DFT results

## YH2Br (P-3m1)
r2SCAN+rVV10 shifted to the HSE06 gap results
static refractive index n(0): 2.24
optical dielectric constant: 5.01
index of refraction at 589 nm: 2.39
Δn(λ → ∞): 0.146
birefringence Δn at 589 nm: 0.243
E_onset (direct absorption, α = 1/μm): 2.69 eV

## Ca2Ag2US6 (C2/m)
r2SCAN+rVV10 shifted to the HSE06 gap results
static refractive index n(0): 2.57
optical dielectric constant: 6.63
index of refraction at 589 nm: 3.27
Δn(λ → ∞): 0.239
birefringence Δn at 589 nm: 0.765
E_onset (direct absorption, α = 1/μm): 1.70 eV

## CaMnTe2 (P-3m1)
r2SCAN+rVV10 shifted to the HSE06 gap results
static refractive index n(0): 2.79
optical dielectric constant: 7.79
index of refraction at 589 nm: 3.18
Δn(λ → ∞): 0.011
birefringence Δn at 589 nm: 0.017
E_onset (direct absorption, α = 1/μm): 2.36 eV

## Li2CrTiO4 (Pnma)
r2SCAN+U shifted to the HSE06 gap results
static refractive index n(0): 2.16
optical dielectric constant: 4.66
index of refraction at 589 nm: 2.47
Δn(λ → ∞): 0.133
birefringence Δn at 589 nm: 0.512
E_onset (direct absorption, α = 1/μm): 2.17 eV